| formula | case | theory | remark | mean static permittivity (at fixed strain) | lowest principal static permittivity (at fixed strain) | middle principal static permittivity (at fixed strain) | highest principal static permittivity (at fixed strain) |
|---|---|---|---|---|---|---|---|
| charge-compensated Pr-doped tetragonal Hf0.5Zr0.5O2 (P42/nmc) with Pr on 18.8% of cation sites and vacancies on 4.69% of O sites | fully relaxed, single Hf13Zr13Pr6O61 SQS | HSE06 hybrid DFT | the same calculation in r2SCAN+rVV10 missed its lab check; the tetragonal cell is distorted, and is tetragonal only on average; the cell is held, and may deform if free; nearer to cubic than to tetragonal | 28.9 | 26.0 | 28.6 | 31.9 |
| tetragonal (P42/nmc) ZrO2 with Si on 3.12% of the cation sites and Sn on 3.12% of the cation sites | stress-free, one quasi-random Zr30SiSnO64 cell | DFT-LDA | the same calculation in r2SCAN+rVV10 missed its lab check | 36.4 | 23.2 | 42.0 | 44.1 |